1. CH3CNHC adsorbed on Ru(10-15): rev-vdW-DF2 (remark: this method missed its lab check) formation energy w.r.t. CH4(g) + NH3(g) + H2(g) 2.08 eV
2. low-density amorphous InGaZnO4 (5.24 g/cm³) containing one interstitial O2 molecule, at a site beside a void where it rests at charge 0 as a triplet O2 molecule, with O bonded to no metal, and O bonded to no metal, Fermi level at the conduction band minimum, against O2 gas: DD-PBE0 (remark: a learned potential made the glass; not checked against measurements, and a related check on crystals missed; without dispersion; one site in one model; includes a lasting rearrangement of the glass) energy required to form the defect in charge state -1 -0.90 eV, energy required to form the defect in charge state -2 -1.45 eV